Simulation summary

formula, symmetry, system, theory, result
sinoite (disilicon dinitride oxide), -, Ag_Si, DFT (r2SCAN), "distance from the Ag atom to its nearest neighbour, O (charge +1) 1.95 Å; displacement of the Ag atom from the lattice site (charge +1) 0.43 Å; distance from the Ag atom to its nearest neighbour, O (charge 0) 1.96 Å; displacement of the Ag atom from the lattice site (charge 0) 0.48 Å; distance from the Ag atom to its nearest neighbour, N (charge -1) 1.95 Å; displacement of the Ag atom from the lattice site (charge -1) 0.51 Å"
B-Ta2O5, C2/c, interstitial Ag, hybrid DFT (HSE06), "distance from the Ag atom to its nearest neighbour, O (charge +5) 1.91 Å; distance from the Ag atom to its nearest neighbour, O (charge +4) 1.94 Å; distance from the Ag atom to its nearest neighbour, O (charge +3) 1.97 Å; distance from the Ag atom to its nearest neighbour, O (charge +2) 2.05 Å; distance from the Ag atom to its nearest neighbour, O (charge +1) 2.09 Å"